First-principles data

At the N12 level, orthorhombic SnPt2Ca2 (Immm, #71) (remark: doubtful: it includes the strain energy of another functional's geometry) shows a formation energy of -0.8 eV atom⁻¹.

According to HSE, Cl replacing Se (Cl_Se) (site 2 of 2) in monoclinic Pb6SSe3Te2 (C2/m, #12) (11.1% Cl) has a calculated widest gap in the density of states around EF of 0.979 eV and a calculated highest occupied to lowest unoccupied eigenvalue gap of 0.000 eV.

According to r²SCAN+SOC, the (100) monoclinic ordered Sc0.4In0.4Ga0.2N surface (C2/m, #12) (13.8 Å film) has a calculated band gap of 0.0 eV.

According to r²SCAN, a neutral Ga-on-Pd antisite (Ga_Pd) in tetragonal GaPdRuHf (I-4m2, #119) (32-atom cell, from the pure elements) has a formation energy of 1.8 eV.